First-principles data

Crystal, Space group, Method, Result, measured
Hf3Cu, Pm-3n, DFT-r2SCAN, average Bader volume of Hf 18.7 Å^3; average Bader volume of Cu 21.1 Å^3, -
La₂Pt₂Au₃, C2/m, DFT-r2SCAN, 450 nm reflectance 46 %; 550 nm reflectance 44 %; 633 nm reflectance 46 %; 650 nm reflectance 47 %, -
CuPt4Se8, F-43m, DFT-r2SCAN, shear modulus 28.6 GPa; Young's modulus E 75.1 GPa; Poisson's ratio 0.31; crystal density 8.58 g/cm^3; B 66.6 GPa; universal elastic anisotropy index 0.33, -
BaSr₂TeO₆, P2₁/c, DFT-r2SCAN, computed direct gap E_g^dir 4.17 eV; computed energy gap including spin-orbit interaction 3.91 eV, "BaSr2TeO6 (phase not stated): optical gap 5.17 eV (powder, doped with Dy3+, x = 0.06, diffuse reflectance Tauc plot)"